Simulation summary

* Sn5SrTe6 (space group #12): PET-OMat-S (machine-learned potential) shear modulus (Hill average) 18.82 GPa, Young's modulus (Hill average) 48.14 GPa, Poisson's ratio (Hill average) 0.279, longitudinal speed of sound in a polycrystal 3.231 km/s, transverse speed of sound in a polycrystal 1.789 km/s, elastic Debye temperature 183.1 K
* ordered CuInS0.5Te0.5Se (space group #5): PET-MAD-S 1.6 (machine-learned potential) shear modulus (Hill average) 20.87 GPa, Young's modulus (Hill average) 55.83 GPa, highest zone-centre vibration of the computed cell 287.1 cm⁻¹, energy of mixing from Cu2In2SSe3 and Cu2In2STe3 in the C2 structure 4.762 meV/atom, Poisson's ratio (Hill average) 0.338, longitudinal speed of sound in a polycrystal 3.896 km/s
* GaZnTiZr (space group #119): PET-MAD-S 1.6 (machine-learned potential) shear modulus (Hill average) 53.92 GPa, Young's modulus (Hill average) 138.2 GPa, elastic constant C11 166.6 GPa, elastic constant C12 65.52 GPa, elastic constant C13 78.66 GPa, elastic constant C33 170.1 GPa
* Cd2Pt2La (space group #139): MACE-MPA-0 (machine-learned potential) shear modulus (Hill average) 15.23 GPa, Young's modulus (Hill average) 43.03 GPa, elastic constant C11 106.7 GPa, elastic constant C12 72.81 GPa, elastic constant C13 63.47 GPa, elastic constant C33 128.5 GPa